DFT results

CaPtGaAl$_2$ (I4mm)
functional: r2SCAN meta-GGA
plasma energy ħω_p: 5.73 eV
RMS Fermi velocity: 7.98 ×10⁵ m/s
resistivity–mean free path product (ρλ): 12.6 ×10⁻¹⁶ Ω m²
lowest plasma frequency ω$_p$: 5.65 eV
max. plasma freq.: 5.90 eV
ρλ along the most favorable axis: 12.4 ×10⁻¹⁶ Ω m²

AgMn$_2$Cl$_6$ (P$\bar{3}$1m)
functional: r²SCAN+U
plasma energy ħω_p: 1.42 eV
RMS Fermi velocity: 1.91 ×10⁵ m/s
resistivity–mean free path product (ρλ): 51.1 ×10⁻¹⁶ Ω m²
lowest plasma frequency ω$_p$: 1.35 eV
max. plasma freq.: 1.55 eV
ρλ along the most favorable axis: 45.1 ×10⁻¹⁶ Ω m²

CaLa$_7$ (Fm$\bar{3}$m)
functional: r2SCAN meta-GGA
plasma energy ħω_p: 2.56 eV
RMS Fermi velocity: 3.12 ×10⁵ m/s
resistivity–mean free path product (ρλ): 25.5 ×10⁻¹⁶ Ω m²

Pd$_{14}$CuTe (Amm2)
functional: r2SCAN meta-GGA
plasma energy ħω_p: 2.97 eV
RMS Fermi velocity: 2.10 ×10⁵ m/s
resistivity–mean free path product (ρλ): 14.0 ×10⁻¹⁶ Ω m²
lowest plasma frequency ω$_p$: 2.32 eV
max. plasma freq.: 3.33 eV
ρλ along the most favorable axis: 11.2 ×10⁻¹⁶ Ω m²

Th$_7$Ni$_3$ (P6$_3$mc)
functional: r2SCAN meta-GGA
plasma energy ħω_p: 2.19 eV
RMS Fermi velocity: 2.08 ×10⁵ m/s
resistivity–mean free path product (ρλ): 23.2 ×10⁻¹⁶ Ω m²
lowest plasma frequency ω$_p$: 2.09 eV
max. plasma freq.: 2.23 eV
ρλ along the most favorable axis: 22.1 ×10⁻¹⁶ Ω m²

Sc$_3$HfZr$_2$ (Pmmn)
functional: r2SCAN meta-GGA
plasma energy ħω_p: 2.88 eV
RMS Fermi velocity: 2.47 ×10⁵ m/s
resistivity–mean free path product (ρλ): 15.9 ×10⁻¹⁶ Ω m²
lowest plasma frequency ω$_p$: 2.42 eV
max. plasma freq.: 3.38 eV
ρλ along the most favorable axis: 12.0 ×10⁻¹⁶ Ω m²

ScPd5Te (P4/mmm)
functional: r2SCAN meta-GGA
plasma energy ħω_p: 2.53 eV
RMS Fermi velocity: 2.89 ×10⁵ m/s
resistivity–mean free path product (ρλ): 25.0 ×10⁻¹⁶ Ω m²
lowest plasma frequency ω$_p$: 2.25 eV
max. plasma freq.: 2.66 eV
ρλ along the most favorable axis: 21.2 ×10⁻¹⁶ Ω m²

ZrNi$_6$In (P4/mmm)
functional: r2SCAN meta-GGA
plasma energy ħω_p: 2.87 eV
RMS Fermi velocity: 2.63 ×10⁵ m/s
resistivity–mean free path product (ρλ): 20.1 ×10⁻¹⁶ Ω m²
lowest plasma frequency ω$_p$: 2.60 eV
max. plasma freq.: 2.99 eV
ρλ along the most favorable axis: 19.0 ×10⁻¹⁶ Ω m²